Formula, Case, Theory, Remark, Result
amorphous HfO₂ with 6.7×10¹⁴ OH/cm², "tris(cyclopentadienyl)lanthanum adsorbed on a full inhibitor layer of aniline (bound by aniline + OH* → C6H6N* + H2O; 4.2 per nm²), 1.19 nm² cell", rev-vdW-DF2//r²SCAN+rVV10, not checked against measurements; one patch of a glass that a learned potential made, "energy of molecular adsorption, with negative values meaning bound -0.76 eV"
bare TiN(100), "reaction [C4H10O3P]* + Mo(CO)6 → [C4H10O3P]Mo(CO)5* + CO at a full inhibitor layer of butylphosphonic acid (bound by BuPO3H2 → PC4H10O3* + ½ H2; 5.6 per nm²), 1.78 nm² cell, gas at 10 Pa", transition-state theory on r²SCAN+rVV10, "not checked against measurements; from a constrained structure, not a true saddle; the final products' energy is unknown; with estimated vibrations", "log10 of the net rate per site in s⁻¹ at 150 °C, ignoring competing reactions -85.5; log10 of the net rate per site in s⁻¹ at 250 °C, ignoring competing reactions -69.5; log10 of the net rate per site in s⁻¹ at 350 °C, ignoring competing reactions -58.7"
Mo(110) (clean surface), "reaction MoO2Cl2 → MoO2Cl2* (between the inhibitors) at a full inhibitor layer of CF3C2H4SH (bound by CF3C2H4SH → C3H4SF3* + ½ H2; 5.9 per nm²), less one molecule per cell,, 1.54 nm² cell, gas at 10 Pa", transition-state theory on r²SCAN+rVV10, "not checked against measurements; from a constrained structure, not a true saddle; the reference layer relaxed to a lower form; the top may be a constrained point on the way into the layer; with estimated vibrations", "log10 of the net rate per site in s⁻¹ at 250 °C, ignoring competing reactions -2.6; log10 of the net rate per site in s⁻¹ at 400 °C, ignoring competing reactions -2.1; log10 of the net rate per site in s⁻¹ at 550 °C, ignoring competing reactions -1.8"
bare Ru(0001), "reaction Ru(acac)3 → Ru(acac)2* + acac* (Ru(acac)3 = tris(acetylacetonato)ruthenium) at a full inhibitor layer of bis(dimethylamino)dimethylsilane (bound by SiMe2(NMe2)2 → SiC6H17N2* + ½ H2; 1.9 per nm²), 1.57 nm² cell, gas at 10 Pa", transition-state theory on rev-vdW-DF2//r²SCAN+rVV10, "not checked against measurements; a structure isn't fully relaxed; a surface atom is drawn up, over an unknown barrier; from a constrained structure, not a true saddle; with estimated vibrations", log10 of the forward rate constant from the adsorbed state (s⁻¹) at 250 °C -44.9
bare Cu(111), "reaction Ru(C6H6)(chd) → C12H13Ru* + H* (by C-H scission; Ru(C6H6)(chd) = (benzene)(1,3-cyclohexadiene)ruthenium) at a full inhibitor layer of butanethiol (bound by BuSH → C4H9S* + ½ H2; 6.1 per nm²), less one molecule per cell,, 1.48 nm² cell", optB88-vdW//r²SCAN+rVV10, not checked against measurements, "transition-state level, with the zero of energy at the separated reactants 2.23 eV; reaction barrier from the adsorbed state 3.00 eV; ΔE_TS, inhibited minus uninhibited surface, each at its best site 2.00 eV; energy of the adsorbed products relative to the separated reactants 1.78 eV"
W(110) (clean surface), "tricarbonyl(cycloheptatriene)molybdenum adsorbed on a full inhibitor layer of pyridine (bound by pyridine → C5H4N* + ½ H2; 4.7 per nm²), 1.48 nm² cell", rev-vdW-DF2//r²SCAN+rVV10, not checked against measurements, "energy of molecular adsorption, with negative values meaning bound -0.54 eV"
amorphous Al₂O₃ with 7.2×10¹⁴ OH/cm², "reaction O-H* + MoO2Cl2 → O-MoO2Cl* + HCl at a full inhibitor layer of octylphosphonic acid (bound by OctPO3H2 → OctPO3H2*; 4.5 per nm²), 1.11 nm² cell, gas at 10 Pa", transition-state theory on HSE06-D3(BJ)//r²SCAN+rVV10, not checked against measurements; an unconfirmed saddle; one patch of a glass that a learned potential made; the reference layer relaxed to a lower form; the slab has a lower form; with estimated vibrations, "log10 of the net rate per site in s⁻¹ at 250 °C, ignoring competing reactions -19.2; log10 of the net rate per site in s⁻¹ at 400 °C, ignoring competing reactions -14.9; log10 of the net rate per site in s⁻¹ at 550 °C, ignoring competing reactions -12.2"
clean distorted cubic-phase TaN(100), "bis(tert-butylimido)bis(dimethylamido)molybdenum adsorbed, 1.54 nm² cell", r²SCAN+rVV10, a structure isn't fully relaxed; the adsorbed molecule has a nearly broken bond; the ideal slab's distortion is peculiar to this cell, "difference in cell dipole moment, after minus before adsorption (positive if its positive end points outward) 0.55 e Å; work-function shift on adsorption -0.72 eV; ZPE correction to the adsorption energy 0.13 eV"
amorphous SiO2 with 4.1 OH per nm², "reaction [C2H3O2]* + CoCp(CO)2 → [C2H3O2]Co(C5H5)(CO)* + CO (CoCp(CO)2 = dicarbonyl(cyclopentadienyl)cobalt) at a full inhibitor layer of acetic acid (bound by AcOH + OH* → C2H3O2* + H2O; 3.4 per nm²), less one molecule per cell,, 1.45 nm² cell, gas at 10 Pa", transition-state theory on HSE06-D3(BJ)//r²SCAN+rVV10, not checked against measurements; a structure isn't fully relaxed; one patch of a glass that a learned potential made; the slab has a lower form; with estimated vibrations, activation energy from the local Arrhenius slope for gaseous product desorption at 250 °C 0.26 eV; log10 of the rate coefficient for desorption of the gaseous product in s⁻¹ at 250 °C 12.4
amorphous MoO₃ with 4.1 × 10¹⁴ OH/cm² (model of Mo native oxide), "reaction O-[C3H9Si]* + MoCl5 → O-MoCl4* + [C3H9Si]Cl at a full inhibitor layer of (dimethylamino)trimethylsilane (bound by SiMe3(NMe2) + H* → SiC3H9* + C2H7N; 2.7 per nm²), less one molecule per cell,, 1.46 nm² cell", rev-vdW-DF2//r²SCAN+rVV10, "not checked against measurements; a product has no bond to the surface, and might desorb; a surface atom is drawn up, over an unknown barrier; its electronic state is in doubt; may be too low, as electrons probably enter the slab's coarsely sampled conduction band; one patch of a glass that a learned potential made; other bonds change too", "energy of the adsorbed products relative to the separated reactants -0.10 eV; reaction energy to the fully separated products, referenced to the separated reactants 0.30 eV"
"Si(100)-(2×1), with one NH2 and one H on each dimer, and every NH2 on the same side of the row", "reaction N-H* + MoCl5 → N-MoCl4* + HCl at a full inhibitor layer of butanethiol (bound by BuSH + NH2* → C4H9S* + NH3; 3.4 per nm²), less one molecule per cell,, 1.18 nm² cell, gas at 10 Pa", transition-state theory on rev-vdW-DF2//r²SCAN+rVV10, "not checked against measurements; from a constrained structure, not a true saddle; the products lie above the transition state; with estimated vibrations", "log10 of the net rate per site in s⁻¹ at 250 °C, ignoring competing reactions 0.4; log10 of the net rate per site in s⁻¹ at 400 °C, ignoring competing reactions -0.1; log10 of the net rate per site in s⁻¹ at 550 °C, ignoring competing reactions -0.5"